crystal  case  functional  remark  result
the reaction CHCHO* → C2H2* + O* on Cu(111)  -  harmonic transition-state theory on optB88-vdW//rev-vdW-DF2  the same calculation in rev-vdW-DF2 missed its lab check on barriers  log10 of the rate constant of the forward reaction in s⁻¹ at 200 °C -4.5; log10 of the rate constant of the forward reaction in s⁻¹ at 300 °C -1.5; log10 of the rate constant of the forward reaction in s⁻¹ at 400 °C 0.6; common logarithm of the rate constant of the back reaction in s⁻¹ per site, at 300 °C and unit coverages 4.0
isolated neutral Se–Te diatomic system  lowest electronic state found, head-on collision, by centre-of-mass energy  scalar-relativistic r²SCAN  not checked against measurements  minimum interatomic separation R_min in a collision at 1 eV 1.879 Å; minimum interatomic separation R_min in a collision at 3 eV 1.814 Å; minimum interatomic separation R_min in a collision at 10 eV 1.666 Å; minimum interatomic separation R_min in a collision at 30 eV 1.457 Å; minimum interatomic separation R_min in a collision at 100 eV 1.172 Å; minimum interatomic separation R_min in a collision at 300 eV 0.918 Å
Pbca Hf0.5Zr0.5O2 doped with Nb on 12.5% of cation sites, charge-compensated by vacancies on 3.12% of cation sites  stress-free, one quasi-random Zr14Hf13Nb4O64 cell  DFT (r2SCAN)  not checked against measurements  smallest pseudocubic lattice constant 5.000 Å; intermediate-length cell edge in the pseudocubic setting 5.070 Å; longest pseudocubic lattice parameter 5.241 Å
ZrCl4/chlorinated m-HfO2(-111) with 2.3 terminal + 6.9 bridging Cl nm⁻²  coverage 0.76 per nm², intact  r²SCAN+rVV10  not checked against measurements  binding energy to the surface (negative if bound) -0.57 eV
hydroxylated monoclinic ZrO2(-111) with 4.5 bridging OH nm⁻²  bis(ethylcyclopentadienyl)ruthenium adsorbed on a full inhibitor layer of butanal (bound by butanal + H* → C4H9O*; 3.0 per nm²), less one molecule per cell,, 1.33 nm² cell  r²SCAN+rVV10  not checked against measurements  E_ads of the molecule (negative = bound) -1.14 eV
3C-SiC (F-43m) with Ga on 3.12% of the Si sites (1.5×10²¹ cm⁻³)  periodic array of neutral dopants, at the undoped r2SCAN lattice, no spin-orbit coupling  TASK on r²SCAN geometries  the same calculation in HSE06 missed its lab check  optical effective mass m*_opt (undoped host, rigid bands, same hole concentration) 0.675 m₀; bare plasma energy for the same number of holes in the rigid bands of the undoped host 1.76 eV
clean Ru(0001)  FC6H4NH2 adsorbed, 1.01 nm² cell  r²SCAN+rVV10  -  change in the cell's dipole moment on adsorption (positive if its positive end points outward) 0.74 e Å; adsorbate-induced work function shift -1.35 eV; zero-point energy correction to the adsorption energy -0.05 eV; harmonic ΔS of adsorption at 250 °C and 1 bar -209 J/(mol K)
aqueous [Ti(C3H6NO2)(OH)3(H2O)]  distorted octahedral, singlet, ligand bound by 1 amine N and 1 carboxyl O; ligand, in any protonation state: β-alaninate  ωB97M-V/SMD//B3LYP-D4 with no outer waters  -  intrinsic atomic orbital (IAO) charge of the Ti atom 1.46 e; intrinsic atomic orbital charge on the β-alaninate ligand -0.42 e; mean IAO fragment charge per hydroxido ligand -0.39 e; IAO-derived charge of the aquo ligand 0.14 e; charge of the most positive hydrogen atom in the intrinsic atomic orbital basis 0.431 e
gas-phase reaction Ge(NMe2)2 → GeH(NMe2) + MeN=CH2  -  ωB97M(2)//PBE0-D3(BJ)  not checked against measurements  ΔH^‡(298 K), single step 159.4 kJ mol⁻¹
tetragonal (P42/nmc) Hf0.5Zr0.5O2 with Mg on 3.12% of the cation sites and compensating vacancies on 1.56% of the O sites  clamped to the polar phase's (111) plane at -2% biaxial strain, in its own lowest orientation, one quasi-random Zr16Hf15MgO63 cell  DFT (PBEsol)  the same calculation in r2SCAN+rVV10 missed its lab check; the tetragonal cell is distorted, and is tetragonal only on average  ΔE vs. polar Pca21 film 12.1 meV per formula unit
amorphous ternary oxide containing indium and zinc in a mole ratio of 1 to 3  In atom (neighbours O at 2.07, 2.07, 2.16, 2.22 and 2.35 Å; nearest metal Zn at 3.16 Å; 4.99 Å from the defect) at an O vacancy (charge +1; the missing O was bonded to 2 In and 2 Zn; nearest metals Zn at 1.8 Å, In at 2.1 Å, Zn at 2.2 Å, In at 2.9 Å and Zn at 3.0 Å)  DFT (r2SCAN)  not checked against measurements; a learned potential made the glass; it may ionize in a larger cell; this method's Ga and In couplings were 30 to 70% too small in two measured radicals; the isotropic part lacks core polarization; this form is never the stable one in HSE06  ¹¹⁵In Fermi contact hyperfine coupling 37.5 MHz; weakest principal hyperfine coupling to the indium-115 nucleus 35.1 MHz; principal ¹¹⁵In hyperfine coupling constant of intermediate magnitude 35.5 MHz; largest-magnitude eigenvalue of the In-115 hyperfine matrix 42.0 MHz
reaction Ta(N(CH3)2)4(NH)* → Ta(HN(CH3)2)(N(CH3)2)3N* on N-terminated ε-TaN(10-11)  -  harmonic transition-state theory on optB88-vdW//rev-vdW-DF2  the same calculation in rev-vdW-DF2 missed its lab check on barriers  log10 of the rate constant of the forward reaction in s⁻¹ at 200 °C 6.9; log10 of the rate constant of the forward reaction in s⁻¹ at 300 °C 8.0; log10 of the rate constant of the forward reaction in s⁻¹ at 400 °C 8.7; lg(k_rev/s⁻¹) at 300 °C 6.4
HF adsorbed on GaN(0001), with H on three in four of the top Ga atoms  coverage 0.95 per nm², intact  HSE06-D3//r²SCAN+rVV10  not checked against measurements; the slab has an unscreened polarization field  binding energy to the surface (negative if bound) -0.75 eV
low-density amorphous InGaZnO4 (4.75 g/cm³)  Zn atom (bonded to 4 O; 3.86 Å from the defect) at an O vacancy (charge 0; the missing O was bonded to 1 In and 1 Ga; nearest metals In at 1.6 Å, Ga at 1.6 Å, In at 3.2 Å, Zn at 3.6 Å and Ga at 3.8 Å)  DFT (r2SCAN)  not checked against measurements; a learned potential made the glass; with the core hole its sign may differ  Zn 1s BE shift (initial state only) vs. mean Zn BE of the defect-free film -0.23 eV; Zn 1s binding energy shift in the initial-state approximation, relative to the same atom without the defect 0.03 eV
N diffusion along the Σ11 (113)[1-10] symmetric tilt grain boundary in fcc Rh  -  RPBE  the same calculation in r2SCAN missed its lab check  [1-10] diffusion activation energy, migration plus any defect formation 0.79 eV; [33-2] diffusion activation energy, migration plus any defect formation 0.87 eV; activation energy in the easiest direction minus the bulk value -0.34 eV; lowest grain-boundary diffusion activation energy relative to bulk, including the segregation energy -0.78 eV
alpha-aluminum trifluoride  Mo in an interstitial position  r²SCAN with HSE06 band edges  a lower state may be missing; less sure for a partly filled d or f shell; an unsure finite-size correction; the host's gap may be too narrow  (3+/2+) charge transition level above the VBM 4.25 eV; (3+/2+) charge transition level below the CBM 6.27 eV; (2+/1+) charge transition level above the VBM 6.37 eV; (2+/1+) charge transition level below the CBM 4.14 eV